At the DFT (PBEsol) level, SnGe [C2/m] shows an electrical resistivity at 300 K of 13.5 μΩ-cm.

According to r2SCAN meta-GGA, MgCdSe<sub>2</sub> (magnesium cadmium selenide) [No. 115] (-3.6% biaxial (001) strain at constant perpendicular cell length) has a strain energy E<sub>s</sub> of 27.22 meV per atom and a mean in-plane normal stress in the tension-positive convention of -4.593 GPa.

According to r2SCAN meta-GGA, Zr<sub>2</sub>TaC<sub>2</sub>N [No. 139] has a lattice constant a of 3.257 Å, a lattice parameter c of 13.71 Å, a calculated density of 9.162 g/cc and a mean NN distance of 2.233 Å.

At the r2SCAN meta-GGA level, K<sub>2</sub>Y<sub>2</sub>SeS<sub>3</sub> [No. 8] shows a S–neighbour distance averaged over the 3 closest atoms of 2.771 Å and a Se–neighbour distance averaged over the 3 closest atoms of 2.873 Å.

According to r2SCAN+SOC, the La-Y-Ga compound La<sub>2</sub>YGa [No. 123] has a heat of formation of -0.29 eV per atom.

According to PET-MAD-S 1.6 (machine-learned potential), the Cu-Ag-Sn compound CuAg<sub>2</sub>Sn [No. 139] has a heat of formation of 0.10 eV per atom.

According to r2SCAN meta-GGA, SrIr<sub>2</sub>P<sub>2</sub> (strontium iridium phosphide) [No. 154] (remark: without LO-TO splitting) has a top zone-centre optical mode of 492 cm^-1.

At the WC level, Ga<sub>2</sub>AsSb [No. 156] (+2.4% uniaxial deformation along [11-20]) shows a volume per atom of 26.1 Å3/atom.

According to GAM, Ga<sub>2</sub>GeS [No. 122] has a heat of formation of -0.26 eV per atom.

At the r2SCAN+D3(BJ) level, Th<sub>3</sub>S<sub>3</sub>H<sub>3</sub>IBr<sub>2</sub> [No. 8] (remark: without LO-TO splitting) shows a top zone-centre optical mode of 1166 cm^-1.

According to DFT (PBEsol), CaYIrRh3 [R3m] (remark: without LO-TO splitting) has a top zone-centre optical mode of 264 cm^-1.

At the PET-OMat-S+D3(BJ) (machine-learned potential) level, 2H-SnS<sub>2</sub> [No. 164] shows a volume per atom of 22.6 Å3/atom.

At the HSE06 hybrid DFT level, the Al-Zr-Au compound AlZr<sub>2</sub>Au<sub>3</sub> [No. 123] (in the unit cell of MgZr<sub>2</sub>Au<sub>3</sub>) shows a computed band gap of 0.00 eV.

At the r2SCAN meta-GGA level, Tl<sub>4</sub>InP<sub>3</sub>S<sub>3</sub> [No. 25] shows a calculated density of 6.012 g/cc, a mean NN distance of 2.537 Å, a lattice constant a of 4.182 Å, a unit-cell edge length b of 12.51 Å, a lattice parameter c of 5.919 Å and an In–neighbour distance averaged over the 4 closest atoms of 2.548 Å.

According to r2SCAN meta-GGA, chalcopyrite ZnSiN<sub>2</sub> (under 1.5 GPa) has a volume per atom of 10.2 Å3/atom.

At the OFR2 level, Y6LuScO2 [Fm-3m] shows a volume per atom of 22.9 Å3/atom.